Computed values

Crystal & Case & Theory & Remark & Result \\
\hline
OH-terminated a-SiO2 (rearranged) after substitution of F for 1.4 OH per nm² & reaction OH(surface) + HF(g) → F(surface) + H2O(g), 1.45 nm^2 surface supercell & r2SCAN+rVV10 & not checked against measurements; one patch of a glass that a learned potential made & mean energy change of the reaction on going from zero to this coverage -0.37 eV; mean energy of reaction for raising the coverage from 0.7 per nm² to this value -0.37 eV \\
hydroxylated monoclinic HfO2(-111), with 2.3 terminal OH, 2.3 bridging OH and 2.3 H2O per nm² & surface O atom (bonded to 4 Hf; 3.0 Å below the surface's top heavy atom; one of 6 alike) & HSE06 ΔSCF on r2SCAN+rVV10 geometries & its lab check passed, but had no case like this & vacuum-referenced O 1s core-level binding energy calibrated against one experimental peak 535.12 eV; ΔEB(O 1s) relative to the substrate line 0.40 eV \\
InGaZnO4 (amorphous, low density, 4.75 g/cm³) & O vacancy (charge +1; the missing O was bonded to 3 In; nearest metals In at 2.1 Å, In at 2.3 Å, In at 2.5 Å, Ga at 3.2 Å and Zn at 3.6 Å) & HSE06 & not checked against measurements; a learned potential made the glass; it may ionize in a larger cell & energy measured from the midpoint of the two neighbouring charge states' energies (never thermodynamically stable if positive) 0.17 eV \\
pristine β-Si3N4(0001) & C atom (bonded to H and 2 C, and to Si of the surface) of intact adsorbed acetylacetone (enol), adsorption density 0.67 nm⁻² & r2SCAN ΔSCF on r2SCAN+rVV10 geometries & not checked against measurements; the surface is metastable, as it has a lower form; at best metastable, as a reacted form is lower & chemical shift ΔEb of the C 1s photoelectron line, taking C attached to H and 2 other C in gaseous acetylacetone as zero 0.78 eV; initial-state part of the C 1s shift (relative to C bonded to H and 2 C in gaseous Hacac) 2.22 eV; final-state (screening) part of the C 1s shift (relative to C bonded to H and 2 C in gaseous Hacac) -1.44 eV \\
zincblende Si0.5Ge0.5 & nitrogen substitutional on silicon, ordered alloy, total magnetic moment 0 μB for q = +1 and 1 μB for q = 0 & HSE06 & such energies were too low in their lab check & vertical luminescence energy for conduction-band electron capture, initial defect charge +1 0.53 eV; vertical photoionisation energy for electron release from charge state 0 0.60 eV; Eem^vert (h⁺ capture, initial q = 0) 0.49 eV; vertical photoionization energy for hole emission from charge state +1 0.57 eV \\
(2×1) Si(100) with F on every dimer atom, one each & etch step (*Si)2GeF2 → the surface without it + GeF2(g) (GeF2 leaving; once the site has reacted with 1 F2; Ge in place of the reacting Si atom), 1.18 nm^2 surface supercell & transition-state theory on HSE06-D3(BJ)//r2SCAN+rVV10 with a ωB97M-V cluster correction & r2SCAN+rVV10 missed its lab check on barriers; the products lie above the transition state & log10[k(25 °C)/s⁻¹] for crossing the barrier -23.4; log10[k(250 °C)/s⁻¹] for crossing the barrier -7.2; log10[k(600 °C)/s⁻¹] for crossing the barrier 1.3 \\
reaction RuO(PhEt)* → Ru(PhEt)* + O* on Ru(10-15) & PhEt: ethylbenzene & optB88-vdW//rev-vdW-DF2 & the same calculation in rev-vdW-DF2 missed its lab check; the barrier may be too low, as DFT didn't follow the whole path & activation energy (Ea) relative to the adsorbed reactant state 0.26 eV \\
HBr on bare alpha-Al2O3(0001) & coverage 0.73 per nm², reacted: split into Br (on Al) and H (on O), 1 Br-H bond opened & HSE06-D3//r2SCAN+rVV10 & not checked against measurements & E_ads for reactive adsorption from the gas phase (negative if exothermic) -2.31 eV \\